Simulation summary

compound; space group; case; method; result
orthorhombic scandium nickel germanide (Sc9Ni5Ge8); Immm, orthorhombic; (001) surface, spin polarization neglected; DFT (r2SCAN); surface energy per unit area 1.69 J m⁻²
orthorhombic LSAO; Cmcm, orthorhombic; -; hybrid DFT (HSE06); computed VBM–CBM gap 4.67 eV